First-principles data

* a-SiO2 slab with 4.1 surface OH per nm², reaction O-H* + hexyne → O-(hexyne·H)* (hexyne = 3-hexyne), 1.45 nm² cell, gas at 10 Pa: transition-state theory on rev-vdW-DF2//r²SCAN+rVV10 (remark: this method missed its lab check on sticking probabilities; one patch of a glass that a learned potential made; the slab has a lower form) log10 of the net rate per site in s⁻¹, ignoring competing reactions (150 °C) -8.1, log10 of the net rate per site in s⁻¹, ignoring competing reactions (250 °C) -6.8, log10 of the net rate per site in s⁻¹, ignoring competing reactions (350 °C) -5.9, log10 of the net rate per site in s⁻¹, ignoring competing reactions (450 °C) -5.4